First-principles data

Cu2SZr4 (C2/m) / r2SCAN / D(EF) 0.81 per eV per atom
Pt2SnY (Cmcm) / r2SCAN / lightness in the CIE L*a*b* color space 74 / a* 1 / CIELAB b* (+ yellow, − blue) 0.00 / CIELAB chroma 1
C10H13NO5Rh (P-1) / r2SCAN+rVV10 / electron occupation of the 2p subshell per nitrogen atom 3.2 / occupied N 2p band centre relative to the VBM -5.08 eV / electron occupation of the 1s subshell per hydrogen atom 0.6 / occupied H 1s band centre relative to the VBM -6.51 eV / electron occupation of the 4d subshell per rhodium atom 7.6 / occupied Rh 4d band centre relative to the VBM -1.66 eV
Sc7As2Te2 (Imm2) / r2SCAN / ε″ (interband, 0.5 eV) 64 / ε″ (interband, 0.75 eV) 40 / ε″ (interband, 1 eV) 23 / ε″ (interband, 1.25 eV) 14 / ε″ (interband, 1.5 eV) 12 / ε″ (interband, 2 eV) 10
RbLiTlCl3 (P21/m) / r2SCAN+rVV10 / average net Bader charge per Rb atom 0.86 e / average net Bader charge per Li atom 0.90 e / average net Bader charge per Tl atom 0.72 e / average net Bader charge per Cl atom -0.82 e
Ir5NpP2 (Immm) / r2SCAN / average net Bader charge per Np atom 1.75 e / average net Bader charge per Ir atom -0.39 e / average net Bader charge per P atom 0.09 e
cubic BaFeO3 (Pm-3m) / r2SCAN+U / reflectance at 450 nm 37 % / reflectance at 550 nm 23 % / reflectance at 633 nm 29 % / reflectance at 650 nm 30 %
I2Y (R3m) / r2SCAN+rVV10 / total magnetic moment per atom 0.00 μB per atom
IrSi3Y2 (Fmmm) / r2SCAN / incompressibility 118 GPa
Ho2CuGe6 (Amm2) / r2SCAN / electron occupation of the 5d subshell per holmium atom 2.3 / DOS-weighted average of E − EF over occupied Ho 5d states -3.04 eV / electron occupation of the 3d subshell per copper atom 9.7 / DOS-weighted average of E − EF over occupied Cu 3d states -4.49 eV / electron occupation of the 4s subshell per germanium atom 1.4 / DOS-weighted average of E − EF over occupied Ge 4s states -8.89 eV
C8H12N2O4 (P-1) / HSE06 / calculated direct gap Eg^dir 4.70 eV / bandgap calculated with spin–orbit coupling (SOC) 4.68 eV
Nb2V4W5 (P-1) / r2SCAN / electron occupation of the 4d subshell per niobium atom 4.4 / DOS-weighted average of E − EF over occupied Nb 4d states -2.00 eV / electron occupation of the 3d subshell per vanadium atom 3.9 / DOS-weighted average of E − EF over occupied V 3d states -1.43 eV / electron occupation of the 5d subshell per tungsten atom 5.0 / DOS-weighted average of E − EF over occupied W 5d states -2.45 eV
Cs2Li2GeS4 (P-1) / r2SCAN+rVV10 / average net Bader charge per Cs atom 0.81 e / average net Bader charge per Li atom 0.88 e / average net Bader charge per Ge atom 1.42 e / average net Bader charge per S atom -1.20 e
potassium hexachloromanganate(II) (Im-3m) / r2SCAN+U+rVV10 / chlorine electric field gradient (EFG) asymmetry parameter 0.00 / Cl NQCC (absolute value) 6.85 MHz / highest Cl NQR frequency 3.43 MHz
LiNbSSe (P-3m1) / r2SCAN / formation energy -1.36 eV/atom
Sc6SnSb2Se3 (C2/m) / r2SCAN / maximum ρλ over the transport axes 23.6 ×10⁻¹⁶ Ω m²